{"compound": "ScIrBi", "space_group": "F-43m", "system": "(110) surface, 11.3 Å film", "method": "vdW-DF3-opt1", "work function [eV]": 4.2}
{"compound": "In2HfSiO7", "space_group": "Cm", "method": "MACE-MPA-0 (machine-learned potential)", "elastic Debye temperature [K]": 366.8}
{"compound": "NiAs-type TiSe", "space_group": "P63/mmc", "system": "Ge substituting for Ti, 1 in 18", "method": "DFT (PBEsol)", "substitution energy [eV]": 3.4}
{"compound": "Mn2Ga2Sn", "system": "(0001)-oriented film, about 15 Å thick (on the ordered crystal's own axes), with Pb for the outermost Ga", "method": "rev-vdW-DF2", "work function [eV]": 4.3}